Within scalar-relativistic CCSD(T), the N + Re system (two neutral atoms in free space) (head-on approach along the lowest potential curve found, at the stated c.m. energy) (remark: not checked against measurements; lacks spin-orbit coupling, which matters here) is found to have a minimum approach distance at an energy of 1 eV of 1.312 Å, a minimum approach distance at an energy of 3 eV of 1.276 Å, a minimum approach distance at an energy of 10 eV of 1.188 Å, a minimum approach distance at an energy of 30 eV of 1.048 Å and a minimum approach distance at an energy of 100 eV of 0.851 Å.
tetragonal (P42/nmc) ZrO2 (clamped to the polar phase's (011) plane at 0% biaxial strain, in its own lowest orientation) was studied in r2SCAN+rVV10 (remark: not checked against measurements), where its shortest lattice parameter of the pseudocubic cell equals 5.074 Å, its middle pseudocubic lattice parameter equals 5.074 Å and its long-axis lattice parameter of the pseudocubic cell equals 5.271 Å.